compound  space group  case  functional  remark  ionization potential [eV]
Cd3ZnS2Se2  Amm2  (010) surface, 5.3 Å film  DFT-LDA  -  5.08
LaRb3Cl6  C2/m  (010) facet, film thickness 16.0 Å  AM05  -  6.51
HCdOF  Pmn21  (100) facet, film thickness 12.1 Å  hybrid DFT (HSE06)  -  7.41
CeYbSe3  Cmcm  (110) facet, film thickness 3.8 Å  hybrid DFT (HSE06)  doubtful: this k-mesh is coarse for a metal  5.47
CdCa2AsSb  Cmc21  (100) facet, film thickness 4.4 Å  DFT (PBEsol)  -  3.73
Ti2CaSrO6  I-42m  (100) facet, film thickness 8.1 Å  DFT (PBEsol)  -  6.21
MgSn2As2  R-3m  (11-20) surface, 6.1 Å film  SG4  -  4.16
In5N2PAs2  R3m  (11-20) facet, film thickness 3.9 Å  hybrid DFT (HSE06)  -  5.82